Calculated properties

With r2SCAN+rVV10, we obtain for a neutral Sc vacancy in ScSiSe3 (space group R-3) (Sc-rich) a change of net moment of 1 μB.

Calculations on a neutral vacant Hf site in 1T-HfS2 (hafnium-rich environment) with r2SCAN+rVV10 yield a change of net moment of 0.0 μB.